A Ga atom (bonded to 4 O; 2.91 Å from the defect) at an O vacancy holding one H (charge -1; as H on metal; the missing O was bonded to 2 Ga and 1 Zn; nearest metals Zn at 1.5 Å, Ga at 1.7 Å, Ga at 2.1 Å, In at 3.3 Å and In at 3.8 Å) in a-InGaZnO4 at a low density of 5.24 g/cm³ was studied in r2SCAN (remark: not checked against measurements; a learned potential made the glass; metals trap two of the electrons, and in HSE06 such forms are almost never as stable as charge +1; without the cell's charged background, about 0.2 eV higher per unit of positive charge; with the core hole its sign may differ), where its initial-state Ga 1s core-level shift (CLS) from the mean Ga binding energy in the defect-free film equals -0.04 eV and its initial-state contribution to the Ga 1s binding energy shift, referenced to the same atom with no defect present equals -0.07 eV.